Computed values

AgBiSnS4 (space group Imma, #74), Si_Sn center, substitution level 1/4 by DD-r2SCANH → theoretical widest gap near the Fermi level 0.922 eV, theoretical gap between filled and empty levels 0.922 eV
Si3Ge2Sn (space group I-4m2, #119), Vac_Sn^0 center, 30-atom cell, chemical potentials of the pure elements by r2SCAN → formation energy 1.54 eV